1. the gas-phase reaction SiH2Br2 → SiHBr2 + H: PBE0-D3(BJ) Si-H distance to the leaving ligand in the reactant 1.475 Å, total Wiberg-Mayer bond order to the leaving ligand 0.91, relaxed force constant of the bond that breaks 294 N/m, Bader charge on the leaving ligand in the reactant -0.65 e, electronic dissociation energy to unrelaxed fragments 372 kJ/mol